Calculated properties

ordered Mg0.2Zn0.8O (R3m, no. 160), neutral vacant oxygen site (Va(O)) (site 3 of 5), supercell size: 30 atoms by PBEsol => mean outward relaxation of the nearest neighbours around the defect -0.127 angstrom, max. displacement of host atoms 0.178 angstrom
In3GaAl2N6 (P3m1, no. 156), neutral vacant nitrogen site (Va(N)) (next to 1 Al and 3 In), supercell size: 36 atoms by PBE => mean outward relaxation of the nearest neighbours around the defect 0.035 angstrom, max. displacement of host atoms 0.567 angstrom
palladium ditelluride (PdTe2) (Pa-3, no. 205), neutral palladium on the tellurium site (Pd(Te)), supercell size: 24 atoms by PBEsol => mean outward relaxation of the nearest neighbours around the defect -0.042 angstrom, max. displacement of host atoms 0.374 angstrom
Hf3Zr2N5 (R-3m), neutral Zr vacancy, 30-atom cell by r2SCAN => mean outward relaxation of the nearest neighbours around the defect 0.056 angstrom, max. displacement of host atoms 0.080 angstrom
ordered Ge0.5Si0.5O2 (P21/c, no. 14), neutral vacant oxygen site (Va(O)) (next to 2 Ge and 1 Si), supercell size: 36 atoms by PBEsol => mean outward relaxation of the nearest neighbours around the defect -0.017 angstrom, max. displacement of host atoms 0.368 angstrom
Si2CGe (P-4m2, no. 115), neutral vacant carbon site (Va(C)), supercell size: 32 atoms by PBEsol => mean outward relaxation of the nearest neighbours around the defect -0.211 angstrom, max. displacement of host atoms 0.336 angstrom
ordered Ta0.25Nb0.75Sb (Pmm2, no. 25), neutral tantalum on the niobium site (Ta(Nb)) (site 1 of 3), supercell size: 32 atoms by PBEsol => mean outward relaxation of the nearest neighbours around the defect 0.001 angstrom, max. displacement of host atoms 0.005 angstrom
wurtzite boron nitride, neutral vacant nitrogen site (Va(N)), supercell size: 36 atoms by PBEsol => mean outward relaxation of the nearest neighbours around the defect 0.033 angstrom, max. displacement of host atoms 0.091 angstrom
Zr2GeSiO8 (I-4, no. 82), neutral germanium on the zirconium site (Ge(Zr)) (site 1 of 2), supercell size: 24 atoms by PBE => mean outward relaxation of the nearest neighbours around the defect -0.036 angstrom, max. displacement of host atoms 0.230 angstrom
ordered Hf0.5Zr0.5O2 (I41/a, no. 88), neutral zirconium on the hafnium site (Zr(Hf)), supercell size: 24 atoms by PBE => mean outward relaxation of the nearest neighbours around the defect 0.015 angstrom, max. displacement of host atoms 0.016 angstrom
ordered WSe1.75Te0.25 (Cm, no. 8), neutral selenium on the tungsten site (Se(W)) (site 4 of 4), supercell size: 24 atoms by PBE+D3(BJ) => mean outward relaxation of the nearest neighbours around the defect 0.189 angstrom, max. displacement of host atoms 0.570 angstrom
Al5PAs3Sb (R3m, no. 160), neutral vacant aluminum site (Va(Al)) (next to 4 As), supercell size: 40 atoms by LDA => mean outward relaxation of the nearest neighbours around the defect -0.223 angstrom, max. displacement of host atoms 0.250 angstrom